First-principles data

We ran r2SCAN+rVV10 on ZrH2Cl6 in C2/c and found that its hole effective mass mh* at 3° from [100] is 1.4 m_0, its hole effective mass along b is 5.8 m_0 and its valence-band hole effective mass at an angle of 3° to the reciprocal axis c* is 10 m_0. We ran r2SCAN+rVV10 on Li2Al2Te3Se in C2 and found that its hole effective mass mh* at 17° from [100] is 0.35 m_0, its hole effective mass along b is 1.7 m_0 and its valence-band hole effective mass at an angle of 17° to the reciprocal axis c* is 5.3 m_0. When NiPt(NH3)4(C2O4)2·4H2O in I222 is calculated with r2SCAN+U+rVV10, the hole effective mass along b is 2.6 m_0 and the hole effective mass along the a axis is 27 m_0. When orthorhombic NbCuK2S4 in Fddd is calculated with r2SCAN+rVV10, the hole effective mass along the a axis is 1.1 m_0, the hole effective mass along b is 4.0 m_0 and the hole mass parallel to the c-axis is 28 m_0. We ran r2SCAN+rVV10 on orthorhombic NH4F·NH3 in Pca21 and found that its hole effective mass along the a axis is 7.4 m_0, its hole mass parallel to the c-axis is 22 m_0 and its hole effective mass along b is 26 m_0. When orthorhombic CuDy2RbSeS3 in Cmcm is calculated with r2SCAN meta-GGA, the hole effective mass along the a axis is 0.39 m_0, the hole mass parallel to the c-axis is 1.3 m_0 and the hole effective mass along b is 6.5 m_0. When tetragonal CuCaRb2F6 in P4/mmm is calculated with r2SCAN meta-GGA, the hole effective mass in the ab plane is 32 m_0 and the hole mass parallel to the c-axis is 1.1 m_0. We ran r2SCAN meta-GGA on monoclinic Ni3NbMg2Sb3 in Cc and found that its hole effective mass at 4° from [101] is 0.55 m_0, its hole effective mass along b is 0.77 m_0 and its hole effective mass at 4° from [10−1] is 1.3 m_0.